First-principles data

Within DFT (r2SCAN), Na2MgCoF6 in R3 is found to have a formation enthalpy of -3.02 eV atom⁻¹. Within DFT (PBEsol), ordered Hf0.5Zr1.5N in Amm2 is found to have a formation enthalpy of -1.37 eV atom⁻¹. Rb4NiO4 in C2/m was studied in DFT (PBEsol), where its formation enthalpy equals -1.08 eV atom⁻¹. HgZn3S3Se in P3m1 was studied in r2SCAN+D3(BJ)-ATM, where its formation enthalpy equals -0.77 eV atom⁻¹. Within rVV10, Y2OBr2 in C2/m is found to have a formation enthalpy of -2.47 eV atom⁻¹. Zr7TiCo2Ag6 in I4mm was studied in MACE-MPA-0 (machine-learned potential), where its formation enthalpy equals -0.08 eV atom⁻¹. Sr2MgPt2Sn3 in Cm was studied in DFT (PBEsol), where its formation enthalpy equals -0.78 eV atom⁻¹. Within vdW-DF2, IrNi2AgO6 in R3 (remark: doubtful: it includes the strain energy of another functional's geometry) is found to have a formation enthalpy of -0.78 eV atom⁻¹. Mg2GeO4 in R-3 was studied in r2SCAN+D3(BJ)-ATM (remark: doubtful: it includes the strain energy of another functional's geometry), where its formation enthalpy equals -2.53 eV atom⁻¹. Within hybrid DFT (HSE06), Ca5MgTe6 in C2/m (remark: doubtful: it includes the strain energy of another functional's geometry) is found to have a formation enthalpy of -1.68 eV atom⁻¹. CdSnBi2 in I-42d was studied in PET-OMAD-S (machine-learned potential), where its formation enthalpy equals 0.11 eV atom⁻¹. Within SevenNet-l3i5 (machine-learned potential), TiRhP in P-62m is found to have a formation enthalpy of -1.01 eV atom⁻¹. Within DFT (LDA), Y2C in Fd-3m (remark: doubtful: it includes the strain energy of another functional's geometry) is found to have a formation enthalpy of -0.31 eV atom⁻¹. A 2D form of V2Sn3Se10 in C2/m (1-layer) was studied in rVV10, where its formation enthalpy equals -0.28 eV atom⁻¹. InGaAl4P6 in P1 was studied in DFT (r2SCAN), where its formation enthalpy equals -0.64 eV atom⁻¹. Within DFT (PBEsol), Zr3RhPd2Al3 in P-62m is found to have a formation enthalpy of -0.80 eV atom⁻¹. LaCuIrGe2 in I-4m2 was studied in DFT (PBEsol), where its formation enthalpy equals -0.61 eV atom⁻¹. Within hybrid DFT (HSE06), HfZr5P2As2 in Cm is found to have a formation enthalpy of -1.09 eV atom⁻¹. Within PET-MAD-S 1.6 (machine-learned potential), Ga4NPAs2 in I-42m is found to have a formation enthalpy of -0.36 eV atom⁻¹. PrAlGe in I41md was studied in TM (remark: doubtful: it includes the strain energy of another functional's geometry), where its formation enthalpy equals -0.79 eV atom⁻¹. Ni10InSn5 in Immm was studied in hybrid DFT (HSE06), where its formation enthalpy equals -0.17 eV atom⁻¹. Ni5SnSe2 in I4/mmm was studied in SevenNet-0 (machine-learned potential) (remark: doubtful: it includes the strain energy of another functional's geometry), where its formation enthalpy equals -0.30 eV atom⁻¹. Sc4AsP2Se in P4/mmm was studied in MS1, where its formation enthalpy equals -1.62 eV atom⁻¹. Within rVV10, a sheet of V2MnBr6 in C2/m (1 layer) (remark: not the ground state) is found to have a formation enthalpy of -0.98 eV atom⁻¹.